DFT results

formula	system	functional	remark	¹⁷O NMR quadrupolar coupling parameter C_Q [MHz]	quadrupolar asymmetry parameter η_Q
amorphous-phase InGaZnO4	O atom (bonded to 1 In, 1 Ga and 1 Zn; 2.74 Å from the defect) at an O vacancy holding one H (charge -1; as H on metal; the missing O was bonded to 1 In, 1 Ga and 1 Zn; nearest metals In at 1.9 Å, Ga at 2.1 Å, Zn at 2.1 Å, Ga at 2.8 Å and Ga at 3.2 Å)	DFT (r2SCAN)	such values missed their lab check; a learned potential made the glass; it may ionize in a larger cell; metals trap two of the electrons, and in HSE06 such forms are almost never as stable as charge +1	4.43	0.71